Calculated properties

Calculations on the reaction O-H* + Ru(chd)(CO)3 → O-Ru(CO)3(chd·H)* (Ru(chd)(CO)3 = tricarbonyl(1,3-cyclohexadiene)ruthenium) at a full inhibitor layer of acetic acid (bound by AcOH + OH* → C2H3O2* + H2O; 3.4 per nm²), less one molecule per cell, on amorphous SiO₂ with 4.1×10¹⁴ OH/cm² (1.45 nm² cell, gas at 10 Pa) with transition-state theory on optB88-vdW//r2SCAN+rVV10 (remark: not checked against measurements; an unconfirmed saddle; one patch of a glass that a learned potential made; the slab has a lower form; with estimated vibrations) yield a log10 of the rate constant of the reaction from the adsorbed state in s⁻¹ (250 °C) of 0.0.
With transition-state theory on ωB97M-V//r2SCAN+rVV10, we obtain for the reaction Ru(chd)(CO)3 → RuC9H8O3(NH2)* (in which the surface's Si-N bond parts, with what it took from the surface in brackets; Ru(chd)(CO)3 = tricarbonyl(1,3-cyclohexadiene)ruthenium) on amorphous Si₃N₄, surface groups: 4.3 NH₂/nm² + 4.3 NH/nm² (1.16 nm² cell, gas at 10 Pa) (remark: r2SCAN+rVV10 missed its lab check on sticking probabilities; its edge-sharing tetrahedra may be unusually reactive; one patch of a glass that a learned potential made; the slab has a lower form; with estimated vibrations) a log10 of the rate constant of the reaction from the adsorbed state in s⁻¹ (250 °C) of -6.7.